| crystal | symmetry | theory | remark | electro-optical coefficient r33 [pm/V] |
|---|---|---|---|---|
| trigonal GaSiAsSe | P3m1, trigonal | r2SCAN and r2SCAN+rVV10 | signs depend on the cell's orientation | 0.09 |